Task: estimate the HSE06 result for trigonal FeAg2F8 (space group P-3m1).
Answer: maximum absolute site-projected moment within Fe spheres 3.59 μ_B and maximum absolute site-projected moment within Ag spheres 0.59 μ_B

Task: estimate the r2SCAN with spin–orbit coupling result for Li4GaAl3O8 (space group R-3m).
Answer: valence-band spin-splitting energy 0.00 meV, k-linear spin-splitting coefficient of the valence band 0.00 eV Å, spin-orbit-induced spin splitting in the conduction band 0.00 meV and CB spin-splitting coefficient α 0.00 eV Å